DFT results

1. CDW phase of 1T-TiSe$_{2}$: MS1 (remark: doubtful: the result may owe much to the strain of another method's geometry) density of states within about 0.4 eV of the Fermi level 0.251 states/eV per atom
2. Fe2Pt5Ni3 (space group P4/mmm), Ir substituting for Pt (site 2 of 3), 4% Ir: r2SCAN density of states within about 0.4 eV of the Fermi level 0.903 states/eV per atom, spin polarisation near the Fermi level -57.10 %, net spin moment of the cell 55.79 μB, largest spin moment on one atom 3.310 μB
3. iron aluminum silicide (FeAlSi) (space group I4mm, no. 107): r2SCAN density of states within about 0.4 eV of the Fermi level 0.150 states/eV per atom, spin polarisation near the Fermi level 97.47 %, largest spin moment on one atom 1.247 μB
4. BaPt$_{2}$Cd$_{4}$ intermetallic (space group P4$_{2}$/mnm, no. 136), substitutional Hg impurity at the Cd site (HgCd), 1 in 16: LDA density of states within about 0.4 eV of the Fermi level 0.365 states/eV per atom
5. Sr2Pd4Zn3Al (space group P-4m2), In substituting for Al, 1 in 4: r2SCAN density of states within about 0.4 eV of the Fermi level 0.395 states/eV per atom
6. TaMnIr$_{2}$ intermetallic (space group P4/mmm, no. 123), substitutional Pt impurity at the Ir site (PtIr), 1 in 16: PBEsol (remark: doubtful: it relaxed to a cell whose proportions differ from the given one's by over 8%) density of states within about 0.4 eV of the Fermi level 0.727 states/eV per atom, spin polarisation near the Fermi level -28.22 %, net spin moment of the cell 13.95 μB, largest spin moment on one atom 2.147 μB
7. Ta$_{4}$Ir$_{5}$ intermetallic (space group I4/mmm, no. 139), substitutional Ag impurity at the Ir site (AgIr) (next to 6 Ir and 6 Ta), 1 in 15: HSE06 density of states within about 0.4 eV of the Fermi level 0.512 states/eV per atom
8. D011 NiAl$_{3}$, substitutional Zn impurity at the Ni site (ZnNi), 1 in 8: r2SCAN (remark: doubtful) density of states within about 0.4 eV of the Fermi level 0.256 states/eV per atom
9. ordered Zr$_{0.5}$Ti$_{0.5}$Se$_{1.25}$Te$_{0.75}$ (space group P1, no. 1), neutral vacant Zr site (VZr) (next to 4 Se and 2 Te), 36-atom cell: rVV10 density of states within about 0.4 eV of the Fermi level 0.362 states/eV per atom
10. CrNi3Te4 (space group P-43m): r2SCAN density of states within about 0.4 eV of the Fermi level 0.666 states/eV per atom, spin polarisation near the Fermi level -6.88 %, largest spin moment on one atom 2.427 μB
11. Pd$_{2}$NiZn intermetallic (space group P4/mmm, no. 123), neutral vacant Pd site (VPd), 32-atom cell: PBEsol density of states within about 0.4 eV of the Fermi level 1.029 states/eV per atom, spin polarisation near the Fermi level -31.13 %, net spin moment of the cell 3.409 μB, largest spin moment on one atom 0.458 μB
12. zirconium silicide (Zr$_{2}$Si) (space group I4/mcm, no. 140), substitutional Sn impurity at the Si site (SnSi), 1 in 8: PBEsol density of states within about 0.4 eV of the Fermi level 0.615 states/eV per atom
13. rock-salt InAs (space group Fm$\bar{3}$m, no. 225): sX-LDA density of states within about 0.4 eV of the Fermi level 0.504 states/eV per atom
14. hcp Ru (space group P6$_{3}$/mmc, no. 194), Au substitutional (AuRu), 1 in 36: HSE12s density of states within about 0.4 eV of the Fermi level 0.608 states/eV per atom
15. MnP-type PtSi, substitutional Zr impurity at the Pt site (ZrPt), 25% Zr: TM density of states within about 0.4 eV of the Fermi level 0.476 states/eV per atom
16. Mg$_{5}$Sc$_{4}$ intermetallic (space group I4/mmm, no. 139): BEEF-vdW (remark: doubtful: the average over energy may be far from the value at the Fermi level itself, and can even change the other way) density of states within about 0.4 eV of the Fermi level 1.018 states/eV per atom
17. NbRh intermetallic (space group Pmma, no. 51), substitutional In impurity at the Rh site (InRh) (site 1 of 2), 1 in 12: rVV10 density of states within about 0.4 eV of the Fermi level 0.863 states/eV per atom
18. hafnium nickel silicide (HfNi$_{9}$Si$_{2}$) (space group P4/mmm, no. 123): LDA density of states within about 0.4 eV of the Fermi level 0.567 states/eV per atom
19. Hf$_{2}$Mn$_{3}$Ga intermetallic (space group P6$_{3}$/mmc, no. 194), substitutional Al impurity at the Ga site (AlGa), 1 in 6: PBEsol density of states within about 0.4 eV of the Fermi level 1.007 states/eV per atom
20. MgPt$_{7}$ intermetallic (space group Fm$\bar{3}$m, no. 225): LDA density of states within about 0.4 eV of the Fermi level 0.982 states/eV per atom
21. NaCl-type PuP, substitutional Te impurity at the P site (TeP), 1 in 16: LDA density of states within about 0.4 eV of the Fermi level 2.965 states/eV per atom, spin polarisation near the Fermi level 92.39 %, net spin moment of the cell 78.21 μB, largest spin moment on one atom 4.470 μB
22. lanthanum ruthenium germanide (LaRuGe$_{3}$) (space group I4mm, no. 107): r2SCAN density of states within about 0.4 eV of the Fermi level 0.377 states/eV per atom
23. calcium indium oxide (Ca$_{9}$In$_{3}$O$_{2}$) (space group P$\bar{3}$m1, no. 164), substitutional Sn impurity at the In site (SnIn) (site 2 of 2), 1 in 6: vdW-DF2 density of states within about 0.4 eV of the Fermi level 0.657 states/eV per atom
24. Fe4AlSi3 (space group P4/mmm), neutral Al vacancy, 32-atom cell: MS1 density of states within about 0.4 eV of the Fermi level 0.573 states/eV per atom